Computed values

tetragonal Pb<sub>3</sub>SnTi<sub>2</sub>O<sub>9</sub> [P4mm] was studied in LAK (remark: doubtful: it relaxed to a cell whose proportions differ from the given one's by over 8%), where its electron effective mass equals 0.56 electron masses.
As measured, TiO2 (anatase, I41/amd) has an electron mass of 1 m_e (single crystal). TiO2(B) [C2/m] was studied in DFT (LDA), where its electron effective mass equals 1.95 electron masses.
InGaAlP3 [Cm] (+0.75% biaxial strain in the (100) plane) was studied in DFT (PBE), where its electron effective mass equals 0.11 electron masses.
hexagonal Cs<sub>3</sub>AuSe [P6<sub>3</sub>/mmc] (in the unit cell of Cs<sub>3</sub>AuS) was studied in DFT (PBE), where its electron effective mass equals 0.57 electron masses.